{"compound": "hydroxylated α-Al2O3(0001), with 15.3 bridging OH per nm²", "system": "band of the symmetric Mo-O stretch of O bonded to two Al and Mo (mixed with the skeletal bend at Al bonded to six O; bend of OH bonded to two Al; one mode per cell) at the reacting site before the step O-H* + (O)2MoF4* → (O)3MoF3* + HF (earlier: MoF6 binds at O-H and loses F as HF, then the grafted group loses F as HF to another O-H), 1.4 nm² cell", "method": "rev-vdW-DF2", "remark": "not checked against measurements", "infrared intensity (per cell, field normal to the surface) [km/mol]": 72}
{"compound": "(101)-oriented alpha-cristobalite SiO₂ with 4.9 Q3 Si-OH surface sites per nm²", "system": "band of the O-H stretch of OH bonded to Si (2 modes per cell) at the reacting site after the step La-O-H* + HfCl4 → La-O-HfCl3* + HCl (earlier: LaCp3 binds at O-H and loses Cp as CpH, then H2O replaces the grafted group's Cp with OH, releasing CpH (twice)), cell covering 1.6 square nanometres", "method": "r2SCAN+rVV10", "remark": "not checked against measurements; the product may have lower forms", "infrared intensity (per cell, field normal to the surface) [km/mol]": 19}